DFT results

Compound, Symmetry, Method, Remark, Result, observed
monoclinic lutetium tantalate, P21, HSE06, -, computed bandgap 4.87 eV, -
Na2H2SeS, Pmc21, r2SCAN, -, ρ 1.87 g/cm^3; energy above the lowest-energy combination of other phases 7 meV/atom; E_coh 2.80 eV atom⁻¹, -
cubic AgP4Sn3, Pm-3m, PBEsol, -, ρ 6.15 g/cm^3; density of states at the Fermi energy 0.36 per eV per atom, -
ScVC2, P-6m2, LDA, -, V/N 10.2 Å³ per atom, -
cubic SrMoO3, Pm-3m, r2SCAN, -, formation enthalpy -2.64 eV atom⁻¹, formation enthalpy -1280 kJ/mol
ZnNiO2, R-3m, r²SCAN+U, -, formation enthalpy -1.41 eV atom⁻¹, -
Dy2Ga2As, R-3m, "PET-OMat, Reuss's bound at 300 K (on a structure that the potential relaxed and DFT didn't)", -, MLFF Reuss bound on the bulk modulus at T = 300 K 68 GPa, -
K2BaBr4, I-42d, r²SCAN+rVV10, -, V/N 33.0 Å³ per atom, -
Sr2NI, R-3m, HSE06+D3, -, computed lowest direct bandgap 2.81 eV; ρ 5.16 g/cm^3; energy above the lowest-energy combination of other phases -101 meV/atom, -
tetragonal Li4O5U, I4/m, HSE06, -, computed lowest direct bandgap 4.20 eV; ρ 5.80 g/cm^3, -
monoclinic GePb2S3, P21/m, r²SCAN+rVV10, -, ρ 5.85 g/cm^3; E_coh 3.76 eV atom⁻¹, -
orthorhombic magnesium orthostannate, Cmmm, "a calculation of effective masses (r²SCAN on HSE06's structure, without spin-orbit coupling)", -, hole effective mass in the lightest direction 1.11 m_0; energy separation to the next band at the valence band maximum 0.98 eV; minimum energy separation to the next conduction band for states near the CBM 3.46 eV; minimum splitting between the top two valence bands near the VBM 0.24 eV, -
rhombohedral P4Si2W, R3m, r²SCAN+rVV10, -, formation enthalpy -0.29 eV atom⁻¹, -
tetragonal AlNaO8Si3, P-4, HSE06, -, computed lowest direct bandgap 7.01 eV, -
orthorhombic BrGeI, Pnma, "r²SCAN, of the electrons alone", -, refractive index 2.440; birefringence 0.390, -
WMoS4, P-6m2, r²SCAN+D4, -, conduction-band effective mass 0.71 m_0, -
triclinic O5Sc2Zr, P-1, LDA, without LO-TO splitting, highest phonon wavenumber at q = 0 (without LO–TO splitting) 728 cm^-1, -
tetragonal H2PdSr, P4/mbm, r2SCAN, -, magnetization M 0.00 Bohr magnetons per atom, -
tetragonal Al2InNaTe4, I422, r²SCAN+rVV10, without LO-TO splitting, highest phonon wavenumber at q = 0 (without LO–TO splitting) 341 cm^-1, -
monoclinic Ag4S6SeTe, Cm, r2SCAN, -, computed bandgap 0.80 eV, -
trigonal As2K2S6Sn, P-3, r2SCAN, -, magnetization M 0.00 Bohr magnetons per atom, -
monoclinic Ga2InS3, Cm, r2SCAN, -, V/N 24.1 Å³ per atom, -
monoclinic Ba5Ge2S19Zr5, P21/m, r²SCAN+rVV10, -, frequency of the softest optical mode at the Brillouin-zone center 28 cm^-1; maximum phonon frequency ω_max at Γ (with NAC) 442 cm^-1; average polar-mode frequency ⟨ω⟩ 82 cm^-1, -
orthorhombic ordered LiSb0.5As0.5, P212121, an optimally tuned hybrid (PBE-based), -, tuned short-range Hartree–Fock exchange fraction 20.0 %; ⟨r²⟩ − ⟨r⟩² of the Wannier function used for tuning 5.03 Å², -
rhombohedral B2BaHfO6, R-3, r2SCAN, -, bulk modulus B 100 GPa, -
rhombohedral AuLi3N4, R-3m, r2SCAN, -, magnetization M 0.00 Bohr magnetons per atom, -
rhombohedral As3P, R3m, PBEsol, -, formation enthalpy 0.02 eV atom⁻¹, -
SbS2, C2/m, r²SCAN+rVV10, -, V/N 24.1 Å³ per atom, -
hexagonal AuPSi, P63mc, "HSE06, of the electrons alone, at long wavelengths", -, birefringence 0.060; refractive index 3.330, -
L12 MnZn3, Pm-3m, r2SCAN, -, "width of the photon-energy range with indefinite permittivity 0.00 eV; C*ab 1; CIE 1976 lightness (L*) 82; a* (+ red, − green) 1; CIELAB yellow-blue coordinate b* 1; smallest principal value of ħω_p 4.14 eV", -
Na2LuAgO3, P4/mmm, r2SCAN, -, ρ 6.74 g/cm^3; E_coh 4.60 eV atom⁻¹, -
trigonal I2Sn2Te, P-3m1, r2SCAN, without LO-TO splitting, highest phonon wavenumber at q = 0 (without LO–TO splitting) 138 cm^-1, -